Simulation summary

one Ar atom on a free-standing trigonal-prismatic (1H) MoSe₂ monolayer with one upper-plane Se atom exchanged for O; transition-state theory on HSE06-D3(BJ) on r2SCAN+rVV10 geometries (remark: not checked against measurements; bonds of the sheet break open; new bonds form within the sheet; assumes that the spin changes freely; rough, by a factor of ten or more; no tunnelling); log10(rate/s⁻¹) for single-pore barrier crossing from the gas (p = 1 bar, T = 25 °C) -130.4; log10(rate/s⁻¹) for single-pore barrier crossing from the gas (p = 1 bar, T = 400 °C) -54.4
hafnium zirconate (Pc), Ti_Hf-F_O associate, polar orthorhombic phase, Hf and Zr in alternate (001) planes, charge +2, spin 1/2, on the O site with 1 Hf and 2 Zr at a mean 2.11 Å, about C1 symmetry, nucleus: Ti with 6 O at 1.88 to 2.11 Å and 1 F at 2.44 Å, part of the defect, 2.1 Å from the atom with the most spin; DD-PBE0 on HSE06 geometries; Voronoi atomic spin population ρ -0.037 electrons